DFT results

NiAs-type ZrTe in P6₃/mmc by HSE06 (remark: doubtful) -> Fermi velocity averaged over the Fermi surface 4.463 10⁵ m/s